Simulation summary

1. 4H-silicon carbide (P63mc), oxygen-sulfur pair (O_{i}–S_{C}), 4H polytype, charge +1, spin 1/2, on the quasi-cubic site of C, about C1 symmetry, nucleus: C with 3 Si at 1.80 to 1.90 Å, with the most spin: HSE06 (remark: this charge is never the stable one) A_iso(¹³C) 74.8 MHz, dipolar ¹³C hyperfine coupling constant T (A∥ = a_iso + 2T) 58.5 MHz, site spin magnetisation (Voronoi-cell integration) 0.615 electrons, s-orbital spin population in the atom's PAW sphere 0.022 electrons, p-projected spin magnetization within the atom's PAW sphere 0.327 electrons
2. cubic diamond (carbon), substitutional sodium, charge -1, spin 1, about C2v symmetry, nucleus: C with 3 C at 1.47 Å and 1 Na at 1.93 Å, 3.09 Å from the atom with the most spin, mean of 2 alike: PBEsol on HSE06 geometries (remark: not a gapped ground state in this method) A_iso(¹³C) 17.9 MHz, dipolar ¹³C hyperfine coupling constant T (A∥ = a_iso + 2T) 13.9 MHz, site spin magnetisation (Voronoi-cell integration) 0.231 electrons